Simulation summary

We ran DFT-PBE on a (111) film of Ni3Fe (about 8 Å thick, with Co for the outermost Ni) and found that its work function is 5.06 eV.
We ran DFT-PBEsol on B4 MgSe(10-10) (11.0 Å thin film) and found that its ionization potential is 6.26 eV.
When rhombohedral In4Ga4SbAs3Bi4 in R3m is calculated with HSE06+D3(BJ)-ATM, the calculated band gap is 0.00 eV.
When a neutral In-on-P antisite (site 2 of 2) in In3P2As in P3m1 (24-atom cell, from the pure elements) is calculated with DFT-PBE (remark: doubtful: it includes the strain energy of another functional's geometry), the formation energy is 2.68 eV.